Simulation summary

Calculations on a surface In atom (bonded to 5 O, and to N of the adsorbate; 1.0 Å below the adsorbate-free surface's top heavy atom; one of 2 alike) beside intact adsorbed SiMe2(NMe2)2 on pristine bixbyite-type In2O3(111) (coverage = 0.56/nm2) with HSE06 ΔSCF on r2SCAN+rVV10 geometries (remark: its lab check passed, but had no case like this) yield a core-level In 3d5/2 binding-energy shift (relative to the substrate's own line) of 0.11 eV.